Computed values

CdZn6O7 [Imm2] (on the lattice of MgZn6O7) was studied in PBE, where its m_h* (harmonic average over directions) equals 0.282 m_0. ZnCd3Se2Te2 [P3m1, No. 156] was studied in PBE (remark: doubtful: the gap is so narrow that the bands may be inverted), where its m_h* (harmonic average over directions) equals 0.158 m_0.